DFT results

B-niobium(V) oxide (C2/c) by r2SCAN -> energy of formation -2.89 eV per atom [measured: Nb2O5 (high-temperature form, P2/m): formation enthalpy = -454 kcal/mol (298 K)]
Cs2RbI3 (P4/mmm) by HSEsol -> energy of formation -1.66 eV per atom
PbGdLa (P6_3/mmc) by r2SCAN -> energy of formation -0.62 eV per atom
WVSr2O6 (I4/m) by r²SCAN+U -> energy of formation -2.85 eV per atom